scheelite-type NaTcO4 (I41/a) | r²SCAN | mass density 3.74 g/cm³ | cohesive energy (E_coh) 4.89 eV per atom
tetragonal V₄LiO₈ (I4̄m2) | r2SCAN+U | mass density 3.99 g/cm³ | formation energy ΔE_cp relative to the most competing phases 91 meV atom⁻¹